HSE06 run on YCr2AlO6 [R3] finished: net spin moment = 0.60 Bohr magnetons per atom